[r2SCAN] Al8Ni6Pt4TiZn (space group I-4): shear modulus of elasticity = 51 GPa, Young's modulus (Y) = 141 GPa